1. D03 Mg3Nd, H interstitial (H(i)): r2SCAN (remark: 4f moments left out) E_b of one added H atom 0.20 eV, change in cell volume induced by one extra hydrogen atom -0.6 Å³, change in total magnetic moment of the cell on adding one H atom 0.00 μB
2. Cl6LiMg2Na (C2/m): HSE06 calculated bandgap 7.09 eV